DFT results

Formula & Space group & Method & Result \\
\hline
C11H15ClN4 & P2_1 & r2SCAN+rVV10 & m_e* (DOS) 8.4 m₀; conduction band effective density of states N_c at 300 K 6.1e+20 cm⁻³; splitting between the lowest and second-lowest conduction bands 0.00 eV; hole effective mass m_p* 18 m₀; DOS effective mass m*_DOS (holes) 12 m₀; hole effective density of states (Nv) at 300 K 1e+21 cm⁻³ \\
Au2Ga2LaSc & P-3m1 & r2SCAN & imaginary part of the interband dielectric function at 3 eV 9.6; imaginary part of the interband dielectric function at 5 eV 9.9 \\